First-principles data

NaKSe(110) (F-43m, no. 216) (d<sub>slab</sub> = 12.9 Å) was studied in GGA-PBE (remark: doubtful: it includes the strain energy of another functional's geometry), where its surface energy equals 0.21 J/m².
The (110) surface of Fe2RhCo (P4/mmm) (8.2 Å film) was studied in GGA-PBEsol, where its surface energy equals 2.41 J/m².
NiAs-type SnPt(10-10) (d<sub>slab</sub> = 10.7 Å) was studied in optB88-vdW (remark: doubtful: it includes the strain energy of another functional's geometry), where its surface energy equals 1.10 J/m².
Within GGA-PBEsol, Hg<sub>2</sub>Rb(100) (Imma, no. 74) (d<sub>slab</sub> = 5.3 Å) is found to have a surface energy of 0.26 J/m².
Within GGA-PBEsol, the (11-20) surface of InAlS3 (R3c) (9.4 Å film) is found to have a surface energy of 0.54 J/m².
Within LDA, a (100)-oriented surface of gold (Au) (I4/mmm, no. 139) (d<sub>slab</sub> = 8.5 Å) is found to have a surface energy of 1.54 J/m². When Au (Fm-3m) is measured, the mean surface energy is 1.39 J/m² (polycrystal).
Within GGA-PBEsol, MoTaCN(11-20) (P-6m2, no. 187) (d<sub>slab</sub> = 9.0 Å) is found to have a surface energy of 1.40 J/m².
Within GGA-PBEsol, the (11-20) surface of α-GeTe (R3m) (12.5 Å film) is found to have a surface energy of 0.34 J/m².
The (010) surface of SnSiO4 (Cmmm) (12.7 Å film) was studied in LDA, where its surface energy equals 1.46 J/m².
Within PW91, α-quartz silicon(IV) oxide(10-10) (d<sub>slab</sub> = 5.7 Å) (remark: doubtful: it includes the strain energy of another functional's geometry) is found to have a surface energy of 1.87 J/m². Experimentally, it has a surface energy of 1.03 J/m² (quartz, single crystal, (10-10) face, fracture surface energy, may include dissipation, double cantilever beam cleavage).
Within r²SCAN, the (001) surface of Fe (Fm-3m) (3.4 Å film) (remark: doubtful) is found to have a surface energy of 0.59 J/m². In the lab, Fe (δ, Im-3m) shows a mean surface energy of 2.22 J/m² (high temperature, near melting point).
Within MACE-MPA-0 (machine-learned potential), ordered Ge<sub>0.5</sub>Si<sub>0.5</sub>O<sub>2</sub>(010) (P2<sub>1</sub>2<sub>1</sub>2, no. 18) (d<sub>slab</sub> = 9.4 Å) is found to have a surface energy of 1.14 J/m².
Within GGA-PBE, Cd<sub>3</sub>S<sub>2</sub>Se(11-20) (P3m1, no. 156) (d<sub>slab</sub> = 4.3 Å) is found to have a surface energy of 0.25 J/m².
MnCuSe<sub>2</sub>(11-20) (R-3m, no. 166) (d<sub>slab</sub> = 3.7 Å) was studied in GGA-PBE, where its surface energy equals 0.21 J/m².
The (11-20) surface of theta-TaN (P-6m2) (7.3 Å film) was studied in GGA-PBE (remark: doubtful: it includes the strain energy of another functional's geometry), where its surface energy equals 3.28 J/m².
Within SevenNet-0 (machine-learned potential), zinc-blende mercury(II) sulfide(110) (d<sub>slab</sub> = 12.5 Å) is found to have a surface energy of 0.12 J/m².
BiSb<sub>3</sub>Se<sub>3</sub>Te<sub>3</sub>(010) (Cm, no. 8) (d<sub>slab</sub> = 8.3 Å) was studied in GGA-PBE, where its surface energy equals 0.21 J/m².
Within PET-OMAD-S (machine-learned potential), ordered Ta<sub>0.5</sub>Nb<sub>0.5</sub>Sb(100) (Imm2, no. 44) (d<sub>slab</sub> = 5.5 Å) is found to have a surface energy of 1.79 J/m².
Within GGA-PBEsol, the (100) surface of Zn3STe2 (I-4m2) (6.3 Å film) (remark: doubtful: it includes the strain energy of another functional's geometry) is found to have a surface energy of 0.37 J/m².
Within GGA-PBE, the (110) surface of chalcopyrite MgSiN2 (I-42d) (9.8 Å film) (remark: doubtful: it includes the strain energy of another functional's geometry) is found to have a surface energy of 2.12 J/m².
A (110)-oriented surface of tantalum(IV) carbide (TaC) (F-43m, no. 216) (d<sub>slab</sub> = 8.5 Å) was studied in r²SCAN, where its surface energy equals 2.38 J/m². Experimentally, TaC (phase not stated) has a mean surface energy of 1.29 J/m² (1373 K).
SnGeSeTe(11-20) (R3m, no. 160) (d<sub>slab</sub> = 4.2 Å) was studied in GGA-PBEsol, where its surface energy equals 0.27 J/m².
The (100) surface of Ni2InSb (Pmn21) (3.8 Å film) was studied in PET-OMat-S (machine-learned potential), where its surface energy equals 0.78 J/m².
The (110) surface of L10 NiZn (P4/mmm) (9.6 Å film) was studied in GGA-PBE, where its surface energy equals 1.57 J/m².
The (100) surface of Cd2SeTe (P4/nmm) (8.3 Å film) was studied in r²SCAN, where its surface energy equals 0.12 J/m².
chalcopyrite magnesium germanium diphosphide(110) (d<sub>slab</sub> = 8.2 Å) was studied in rev-vdW-DF2 (remark: doubtful: it includes the strain energy of another functional's geometry), where its surface energy equals 0.87 J/m².
Within GGA-PBE, a (100)-oriented surface of zirconium orthogermanate (ZrGeO<sub>4</sub>) (I-4m2, no. 119) (d<sub>slab</sub> = 5.8 Å) is found to have a surface energy of 0.66 J/m².
A (0001)-oriented surface of aluminum monophosphide (AlP) (R-3m, no. 166) (d<sub>slab</sub> = 13.2 Å) was studied in PET-OMAD-S (machine-learned potential), where its surface energy equals 1.20 J/m².
Within MACE-MPA-0 (machine-learned potential), ordered Sn<sub>0.5</sub>Ge<sub>0.5</sub>Sb(11-20) (R3m, no. 160) (d<sub>slab</sub> = 7.3 Å) is found to have a surface energy of 0.21 J/m².
Within r²SCAN, the (100) surface of Cu2Sb-type MnAlGe (P4/nmm) (9.6 Å film) (remark: doubtful: it includes the strain energy of another functional's geometry) is found to have a surface energy of 1.35 J/m².
The (010) surface of Ta2WMo3 (Amm2) (9.2 Å film) was studied in PET-MAD-S 1.6 (machine-learned potential), where its surface energy equals 2.89 J/m².
The (100) surface of Ni4As3Bi (Imm2) (9.2 Å film) was studied in PET-OMat-S (machine-learned potential), where its surface energy equals 0.80 J/m².